compound  system  method  remark  stable charge across the gap of amorphous InGaZn4O7 [e]
interstitial zinc near the interface between amorphous HfO<sub>2</sub> and the underlying amorphous InGaZn<sub>4</sub>O<sub>7</sub>  5.9 Å into the amorphous HfO2 from interface 1, bonded to 5 O at charge +2  DFT-r2SCAN  one site in one model; shallow levels aren't counted; includes a wider rearrangement of the stack  2